DFT results

Formula; Space group; Case; Method; Remark; Result
CuAl₂ (copper dialuminide); I4/mcm, tetragonal; vacancy-assisted magnesium migration, occupying the Al lattice site, associated with a missing Al atom; r2SCAN; -; "Bader charge on Mg at the saddle point 1.58 e; Mg magnetic moment at the saddle point 0.0 μ_B; relaxation volume ΔV_rel at the transition state -1.8 Å^3; closest Mg-Cu contact in the saddle-point configuration 2.62 Å; closest Mg-Al contact in the saddle-point configuration 2.87 Å"
amorphous mixed oxide of indium, gallium and zinc in the atomic proportions 3:1:2; -; O atom (neighbours Ga at 1.84 Å (which has 4 O), Zn at 1.95 Å (5 O), Zn at 2.04 Å (4 O), In at 2.15 Å (6 O)), lower-energy rearrangement of defect-free quenched sample 2, with a broadening of 1 eV, photon energies calibrated to the peak measured for ZnO; r2SCAN with a full core hole; "such values missed their lab check; a learned potential made the glass"; "oxygen K-edge photoabsorption onset (defined by σ reaching 0.25 Mb) 532.65 eV; E_centroid (O K-edge XAS, 528–548 eV) 539.03 eV; energy of the 1st of 3 peaks in the oxygen K-edge X-ray absorption spectrum 534.8 eV; O K-edge XAS peak position (peak 2 of 3) 539.0 eV; O K-edge absorption peak energy (3rd of 3 peaks) 544.4 eV"
P4mm PbTiO₃(001) ferroelectric capacitor with SrO-terminated SrVO₃(001) top and bottom electrodes in short circuit; -; 17 cation planes thick, ending in TiO2, cubic perovskite SrVO3 strained to fit the film, abrupt single-domain model, at the interface that the polarization points toward; r2SCAN+rVV10; not checked against measurements; "surface density of contacts between the film's Ti and the electrode's Sr 26.6 per nm²; shortest distance from a film titanium atom to an electrode strontium atom 3.38 Å; mean contact distance d(Ti_film–Sr_electrode) 3.38 Å; surface density of contacts between the film's Pb and the electrode's Sr 6.6 per nm²; shortest distance from a film lead atom to an electrode strontium atom 3.90 Å; mean contact distance d(Pb_film–Sr_electrode) 3.90 Å"
one chromium atom on an unsupported 1H-MoSe₂ monolayer with two neighbouring columns of selenium removed; -; at its final position after adsorption; r2SCAN+rVV10; this method missed its lab check; d_⊥ from the sheet mid-plane 1.70 Å
SiC; P63mc; interstitial H at the double Shockley stacking fault (6,2) on (0001), 4H polytype, Zhdanov numbers counted towards the Si face, charge +1; r2SCAN (VASP); a relaxation didn't converge; "QTAIM charge q(H) on the minimum-energy site in or adjoining the fault 0.0 e; minimum H–C separation for the most stable site at or adjacent to the fault 1.114 Å; hydrogen Bader net charge away from the fault (bulk-like site) 0.0 e; d_min(H–C) far from the fault 1.114 Å"
decomposition of surface-bound CH₃OH to surface-bound CH₃O and H on Rh(111) with 9.9 coadsorbed CO per nm²; -; in-plane cell area 1.01 nm²; RPBE//rev-vdW-DF2; the barrier may be too high, as the path starts above the reactants' lowest state; "reverse E_a relative to isolated adsorbed products 0.87 eV; apparent activation barrier, referenced to the gas-phase reactant 1.92 eV; transition-state energy relative to that on the clean surface, both referenced to the gas phase 1.02 eV"
the gas-phase ion-pair formation e⁻ + CrO2I2 → CrOI2⁺ + O⁻ + e⁻; -; -; B2GP-PLYP-D3(BJ)//ωB97X-D3(BJ); "not checked against measurements; the double hybrid and the other functionals disagree; a ground state's spin is unsure"; thermodynamic threshold (T = 0 K) 14.55 eV
CsCl-type NiAl(110) / 6 atomic planes of Ta-terminated anti-CdI2-type Ta2N(0001) / CsCl-type NiAl(110) junction; -; bottom/middle/top, surface cell ratio 8:11:8, ε_max = 3.2%, in-plane rotation of close-packed rows between adjacent crystals 8° (lower interface), 8° (upper interface); r2SCAN; "this method missed its lab check; an idealized interface"; work of adhesion between the Ta₂N and the upper NiAl 3.95 J m-2